First-principles data

Calculations on Re4S3Se2Te3 (space group Cm) with PBE+D3(BJ) yield a mean Re–neighbor distance (6 nearest neighbors) of 2.566 angstrom.